{"formula": "Zr8Zn7Cu", "sg": "Cmmm", "case": "middle pair", "xc": "r2SCAN+SOC", "remark": "doubtful", "energy change ΔE on forming the pair from isolated defects [eV]": 0.085}
{"formula": "Ti2Cu4Ag4SeS7", "sg": "Cm, monoclinic", "case": "dopants on mutually distant sites", "xc": "PBEsol", "energy change ΔE on forming the pair from isolated defects [eV]": -0.004}
{"formula": "HgIn7P4As4", "sg": "P1, triclinic", "case": "dopants on mutually distant sites", "xc": "r2SCAN+D3(BJ)", "remark": "doubtful: the cell, or its vacuum, may be too small for this result", "energy change ΔE on forming the pair from isolated defects [eV]": 0.071}
{"formula": "RhAl11O18", "sg": "P1, triclinic", "case": "intermediate defect pair", "xc": "r2SCAN+rVV10", "remark": "doubtful: the cells may differ in a second way, such as a distortion that only some of them made, so their differences needn't come from the stated change", "energy change ΔE on forming the pair from isolated defects [eV]": 1.671}
{"formula": "W2Zr13Hf3P18", "sg": "P1, triclinic", "case": "intermediate defect pair", "xc": "r2SCAN", "remark": "doubtful", "energy change ΔE on forming the pair from isolated defects [eV]": -0.426}
{"formula": "Al4Au7PtHf4", "sg": "F-43m, cubic", "case": "dopants on mutually distant sites", "xc": "r2SCAN", "remark": "doubtful", "energy change ΔE on forming the pair from isolated defects [eV]": 0.292}
{"formula": "FeZn5Mg2Se4Te4", "sg": "P3m1, trigonal", "case": "intermediate defect pair", "xc": "SevenNet-l3i5 (machine-learned potential)", "remark": "doubtful: the cells may differ in a second way, such as a distortion that only some of them made, so their differences needn't come from the stated change", "energy change ΔE on forming the pair from isolated defects [eV]": -0.046}
{"formula": "CoAl7Pd4", "sg": "Fd-3m, cubic", "case": "dopants on mutually distant sites", "xc": "MACE-MPA-0 (machine-learned potential)", "energy change ΔE on forming the pair from isolated defects [eV]": -0.009}
{"formula": "Zn3Sr4SF13", "sg": "P1, triclinic", "case": "dopants on mutually distant sites", "xc": "HSE06", "remark": "doubtful: the reference from which the result counts may be unsound", "energy change ΔE on forming the pair from isolated defects [eV]": -1.069}
{"formula": "Cd5CuZnSTe6", "sg": "P1", "case": "far pair", "xc": "r2SCAN", "energy change ΔE on forming the pair from isolated defects [eV]": -0.155}
{"formula": "Al4Ti12C7P", "sg": "Pm, monoclinic", "case": "close dopant pair", "xc": "PET-OMat-S (machine-learned potential)", "energy change ΔE on forming the pair from isolated defects [eV]": -0.453}
{"formula": "IrY4Si7", "sg": "Cmcm, orthorhombic", "case": "dopants on mutually distant sites", "xc": "HSE03", "remark": "doubtful: it includes the strain energy of another functional's geometry", "energy change ΔE on forming the pair from isolated defects [eV]": 0.841}